DFT results

Task: estimate the r2SCAN meta-GGA result for K2NiF4-type Ba2SnO4.
Answer: shear elastic modulus 56 GPa and E-modulus 144 GPa

Q: What does r2SCAN+rVV10 with HSE06 band edges give for a HfN(100) contact on ScPtSb(100) (remark: this method failed a lab check: a barrier's change between two metals on one substrate)?
A: The electron Schottky barrier is 0.644 eV and the hole Schottky barrier is 0.133 eV.